DFT results

r²SCAN gives the (110) surface of TiZrCN (P4/mmm) (6.7 Å film) a surface energy of 1.34 J/m².